Simulation summary

crystal, symmetry, system, functional, remark, result
epsilon-TiO, -, "Lu_{Ti} defect (3-fold site), sublattice concentration 1/18", r2SCAN, -, lattice constant a 5.006 Å; unit cell dimension c 2.879 Å; mean dopant–neighbour distance over the 3 closest atoms 2.095 Å; volume change per atom 1.528 %
Sr2LaCoMnO7, "I4mm, No. 107", -, PBEsol, -, lattice constant a 3.794 Å; unit cell dimension c 19.78 Å
In5GaPSb5, "Cm, No. 8", -, r2SCAN, -, lattice constant a 14.93 Å; b 4.508 Å; unit cell dimension c 12.79 Å
La5Pb3S, P63/mcm, "Ga substituting for Pb, 1 in 12", r2SCAN, -, lattice constant a 9.633 Å; unit cell dimension c 7.174 Å; mean dopant–neighbour distance over the 13 closest atoms 3.678 Å; volume change per atom -0.536 %
brownmillerite-type Sr2In2O5, -, "Al_{In} defect (6-fold site), sublattice concentration 1/8", r2SCAN, -, lattice constant a 16.02 Å; b 5.921 Å; unit cell dimension c 5.725 Å; mean dopant–neighbour distance over the 6 closest atoms 1.981 Å; volume change per atom -3.328 %
Pb2FeNbO6, "I4/mmm, No. 139", "Bi_{Pb} defect, sublattice concentration 1/6", PBEsol, not the ground state, lattice constant a 5.640 Å; unit cell dimension c 7.951 Å; mean dopant–neighbour distance over the 12 closest atoms 2.744 Å; volume change per atom 0.247 %
Ca2AuAg, "Fm-3m, No. 225", -, r2SCAN, -, lattice constant a 7.279 Å
In5Al2Sb7, "Imm2, No. 44", "Sn_{Sb} defect (site 3 of 4), sublattice concentration 1/14", r2SCAN, -, lattice constant a 4.562 Å; b 31.99 Å; unit cell dimension c 6.411 Å; mean dopant–neighbour distance over the 4 closest atoms 2.783 Å; volume change per atom 0.015 %